Task: estimate the hybrid DFT (HSE06) result for P on Si's site with added H near the interface of nitrided SiO2 on the polar faces of 4H-SiC (0.7 Å into the 4H-SiC from interface 1, the Si face, (0001), of 4H-SiC against nitrided SiO2) (remark: one site in one model; shallow levels aren't counted).
Answer: favoured charge state with the Fermi energy at the 4H-SiC VBM 2 e and q(EF = EC), 4H-SiC 0.00 e